Calculated properties

Al3Ru2 (I4/mmm) by PET-OMAD-S (machine-learned potential) -> modulus of rigidity (Hill average) 96.60 GPa, aggregate Young's modulus Y (VRH) 245.6 GPa, C11 287.9 GPa, C12 142.0 GPa, C13 122.5 GPa, C33 262.4 GPa
GaB2As2Sb (I-4m2) by PET-OMat-S (machine-learned potential) -> modulus of rigidity (Hill average) 61.78 GPa, aggregate Young's modulus Y (VRH) 150.2 GPa, C11 174.4 GPa, C12 26.90 GPa, C13 57.03 GPa, C33 163.0 GPa